Computed values

[r2SCAN+rVV10] a-SiO2 with an OH site density of 4.1 sites/nm², reaction C3H9Si* + H2O → C3H10OSi + H* at a full inhibitor layer of (dimethylamino)trimethylsilane (bound by SiMe3(NMe2) + H* → SiC3H9* + C2H7N; 2.8 per nm²), surface cell area 1.45 nm² (remark: one patch of a glass that a learned potential made; the slab has a lower form): dTS(Si–O) of the bond formed in the reaction = 1.89 Å, dTS(H–O) of the bond formed in the reaction = 1.51 Å, dTS(O–H) of the bond cleaved in the reaction = 1.02 Å, dTS(Si–O) of the bond cleaved in the reaction = 2.03 Å, lower bound on the magnitude of the imaginary vibrational frequency at the transition state = 215 cm^-1, zero-point energy of the transition state less that of the separated reactants = 0.07 eV